Within DFT (r2SCAN), Mg2Pd5Au in I4/mmm is found to have an EFG tensor eigenvalue Vzz for Mg of 0.18 ×10²¹ V/m², a Mg quadrupolar asymmetry parameter ηQ of 0.24, a Mg quadrupolar coupling constant CQ (absolute value) of 0.875 MHz and a max. NQR freq. (Mg) of 0.259 MHz.